compound & case & functional & remark & charge state of lowest formation energy with E_F at the silicon valence band edge [e] & thermodynamically stable charge state for E_F at the Si CBM [e] \\
\hline
O vacancy with added H near the interface of SiO2 on Si(001) (model 2) & Si side of interface 1, d = 0.8 Å & TASK & one site in one model; shallow levels aren't counted; the passivant doesn't stay bonded at the defect; includes a wider rearrangement of the stack & 1 & -1 \\